Computed values

r2SCAN gives ZrZnGa2 [P4/mmm] (at 1.5 GPa) a DOS near E_F (about ±0.2 eV) of 0.217 states/eV per atom and an average band velocity magnitude at E_F of 9.898 10⁵ m/s. BEEF-vdW gives ZrTiBSe [P-6m2] a DOS near E_F (about ±0.2 eV) of 0.522 states/eV per atom. r2SCAN predicts that monoclinic AlMoOCl4 [C2/m] has a DOS near E_F (about ±0.2 eV) of 0.294 states/eV per atom and a spin polarization around the Fermi energy of -57.74 %. optPBE-vdW gives cubic ZnPtHfMg [F-43m] (at 10 GPa) a DOS near E_F (about ±0.2 eV) of 0.440 states/eV per atom and an average band velocity magnitude at E_F of 4.284 10⁵ m/s. HISS predicts that orthorhombic CrTi2 [Cmcm] has a DOS near E_F (about ±0.2 eV) of 0.816 states/eV per atom. HLE17 predicts that tetragonal Ga2Ti6N [I4/mmm] has a DOS near E_F (about ±0.2 eV) of 1.315 states/eV per atom. r2SCAN gives epsilon1-Cu3Ge [Pmmn] (uniaxially strained by -1.5% along [001], zero transverse strain) a DOS near E_F (about ±0.2 eV) of 0.255 states/eV per atom, an E_strain of 1.705 meV/atom and a longitudinal stress in uniaxial tension (+) or compression (−) of -3.109 GPa. HSE06 gives tetragonal NiRu2W [P4/mmm] (uniaxial strain ∥ [001]: -1%) a DOS near E_F (about ±0.2 eV) of 0.336 states/eV per atom, an average band velocity magnitude at E_F of 7.119 10⁵ m/s, an E_strain of 1.136 meV/atom and a longitudinal stress in uniaxial tension (+) or compression (−) of -2.659 GPa. LDA predicts that tetragonal HgRuMo [I4mm] (keeping the MoRuAu lattice) has a DOS near E_F (about ±0.2 eV) of 0.612 states/eV per atom and an average band velocity magnitude at E_F of 3.334 10⁵ m/s. PBEsol gives CrB-type VB [Cmcm] (-2.4% uniaxial strain along [010], other dimensions held) a DOS near E_F (about ±0.2 eV) of 0.287 states/eV per atom, an average band velocity magnitude at E_F of 4.018 10⁵ m/s, an E_strain of 11.54 meV/atom and a longitudinal stress in uniaxial tension (+) or compression (−) of -17.93 GPa. r²SCAN+rVV10 gives tetragonal CoYBN [P4/nmm] a DOS near E_F (about ±0.2 eV) of 0.245 states/eV per atom. r2SCAN predicts that cubic MgCa2Ba [Fm-3m] has a DOS near E_F (about ±0.2 eV) of 0.643 states/eV per atom, a direction-averaged Drude plasma frequency of 2.344 eV and a ρ × λ (directional average) of 40.86 10⁻¹⁶ Ω m².